Calculated properties

Q: What does HSE06 ΔSCF on r²SCAN geometries give for fluorine incorporated on the oxygen sublattice in rutile TiO2 [No. 136] (charge +1, atom: Ti with 5 O at 1.84 to 1.94 Å and 1 F at 2.11 Å, 2.1 Å from the defect) (remark: such values missed their lab check, which had only other elements)?
A: The core-level Ti 2p binding-energy shift (relative to the perfect crystal) is -0.06 eV.

Q: What does LAK ΔSCF on r²SCAN geometries give for a Ti atom (bonded to 5 N at 1.91 to 2.09 Å; 2.1 Å from the defect's centre; 0.4 Å into the electrode from the electrode's outer plane) at an O vacancy (1.6 Å into the monoclinic HfO2(010) from the electrode's outer plane) in a stack of TiN(001)/monoclinic HfO2(010)/TiN(001) capacitor with excess oxygen (7.5 atoms/nm²) (remark: atoms' shifts narrowly missed their lab check; one small model of the interface; a lower structure may be missing)?
A: The core-level Ti 2p binding-energy shift (relative to the same atom without the defect) is -0.48 eV.